1. La1 Pd1 Sb2 (P4/nmm, No. 129): PBEsol magnetization M 0.00 Bohr magnetons per atom
2. D019 MoCo3: r²SCAN magnetization M 0.00 Bohr magnetons per atom
3. H1 Pd1 Pt2 Rh1 (R3m, No. 160): r²SCAN (remark: the magnetic order is undecided) magnetization M 0.35 Bohr magnetons per atom
4. Be1 I4 Na2 (Fd-3m, No. 227): r²SCAN+rVV10 magnetization M 0.00 Bohr magnetons per atom
5. Hg3 P2 S12 W7 (P-6, No. 174): HSE06 magnetization M 0.00 Bohr magnetons per atom
6. Fe1 Ni2 P2 (C2/m, No. 12): r²SCAN magnetization M 0.00 Bohr magnetons per atom
7. Si2 Th3 (P4/mbm, No. 127): r²SCAN magnetization M 0.00 Bohr magnetons per atom
8. NbO2(ClO2) (P21): r²SCAN+D4 magnetization M 0.00 Bohr magnetons per atom
9. Ca1 O6 Pb1 Ti2 (Pm, No. 6): r²SCAN+rVV10 magnetization M 0.00 Bohr magnetons per atom
10. Ir2 P1 Si1 Sr1 (I4mm, No. 107): PBEsol magnetization M 0.00 Bohr magnetons per atom
11. Fe1 P1 Sr1 (P4/nmm, No. 129): r²SCAN+rVV10 magnetization M 0.00 Bohr magnetons per atom
12. Ge1 Ni1 S1 (R3, No. 146): r²SCAN magnetization M 0.00 Bohr magnetons per atom
13. Ga2 In1 Sr1 Tl1 (I-4m2, No. 119): r²SCAN magnetization M 0.00 Bohr magnetons per atom
14. Ni4 P4 V3 (Pm, No. 6): r²SCAN (remark: the magnetic order is undecided) magnetization M 0.28 Bohr magnetons per atom
15. N3 Na1 (I-4m2, No. 119): r²SCAN magnetization M 0.00 Bohr magnetons per atom
16. Al1 H6 Na1 Ru1 (F-43m, No. 216): r²SCAN magnetization M 0.00 Bohr magnetons per atom
17. Au1 In1 Na2 (F-43m, No. 216): r²SCAN magnetization M 0.00 Bohr magnetons per atom
18. In4 Ni1 Sr1 (Cmcm, No. 63): r²SCAN+rVV10 magnetization M 0.00 Bohr magnetons per atom
19. Na3Tl2Te (P-3m1): PBE magnetization M 0.00 Bohr magnetons per atom
20. K2ScInTe4 (P2/m): r²SCAN magnetization M 0.00 Bohr magnetons per atom
21. S3 Se1 Sn1 Sr3 (Cm, No. 8): HSE06 magnetization M 0.00 Bohr magnetons per atom
22. Zr2ReTc3 (P63/mmc): r²SCAN magnetization M 0.00 Bohr magnetons per atom
23. Hg2 Mg1 O6 Te1 (C2/m, No. 12): r²SCAN magnetization M 0.00 Bohr magnetons per atom
24. F2 H1 K1 Mg1 (Pmma, No. 51): r²SCAN+rVV10 magnetization M 0.00 Bohr magnetons per atom